Within HSE, neutral molybdenum on the niobium site (Mo_Nb) in Mo5Nb (C2/m, #12) (36-atom cell) is found to have a near-Fermi-level density of states (DOS, window half-width ≈ 0.4 eV) of 0.437 states/eV per atom. Neutral interstitial hydrogen (H_i) in ordered HfSe1.25Te0.75 (Pm, #6) (24-atom cell, from the pure elements) was studied in r2SCAN+D3(BJ), where its energy of formation equals 1.14 eV. Within HSE, a neutral La vacancy in La2Ir3Ga (R-3m) (24-atom cell) is found to have a near-Fermi-level density of states (DOS, window half-width ≈ 0.4 eV) of 0.415 states/eV per atom. Au4NiY5 (P4/mmm, #123) was studied in SevenNet-l3i5 (machine-learned potential), where its C11 equals 105.3 GPa, its C12 equals 69.93 GPa, its C13 equals 71.47 GPa, its C33 equals 108.9 GPa and its C44 equals -53.06 GPa. Within mTASK, zinc at the cadmium position (Zn_Cd) (site 2 of 2) in Cd2Hg2MgTe5 (Cm, #8) (1 in 6) is found to have a theoretical maximum bandgap in the neighbourhood of the Fermi energy of 0.869 eV and a theoretical HOMO-LUMO energy gap ΔEHL of 0.869 eV. Li substituting for Ti (next to 9 Pd and 5 Ti) in Ti3Pd5 (P4/mmm) (1 in 12) was studied in GGA-PBEsol, where its near-Fermi-level density of states (DOS, window half-width ≈ 0.4 eV) equals 0.699 states/eV per atom. Within HSE, a neutral Cr-on-Nb antisite in CrNbCN (P4/mmm) (32-atom cell) is found to have a near-Fermi-level density of states (DOS, window half-width ≈ 0.4 eV) of 0.270 states/eV per atom, a spin polarization ratio near the Fermi energy of -3.10 %, a cell spin magnetic moment of 2.086 μB and a maximum spin magnetic moment on a single atom of 2.684 μB. Within BEEF-vdW, a neutral gadolinium vacancy (V_Gd) in Cu4GdIn (F-43m, #216) (24-atom cell) (remark: doubtful) is found to have a cell spin magnetic moment of 21.55 μB and a maximum spin magnetic moment on a single atom of 6.785 μB. Within EAM (force field), Co5PdNi6 (Cmmm) is found to have a Hill-averaged shear modulus GH of 67.14 GPa, a Hill Young's modulus EH of 178.5 GPa, a polycrystalline Poisson's ratio ν (Hill average) of 0.330, a longitudinal wave speed cL in a polycrystal of 5.371 km s⁻¹, a polycrystalline shear wave velocity of 2.708 km s⁻¹ and a θD^el of 401.8 K. Within r2SCAN+SOC, Sb substituting for As in Ca2ZnNAs (P4/mmm) (1 in 6) is found to have a near-Fermi-level density of states (DOS, window half-width ≈ 0.4 eV) of 0.095 states/eV per atom. Within GGA-PBEsol, the (110) BaF8Sn2V surface (P-1, #2) (10.4 Å film) is found to have a surface energy γ of 0.14 J/m^2. the (11-20) CoRh2Ru surface (R-3m, #166) (4.0 Å film) was studied in r²SCAN (remark: doubtful), where its surface energy γ equals 2.53 J/m^2.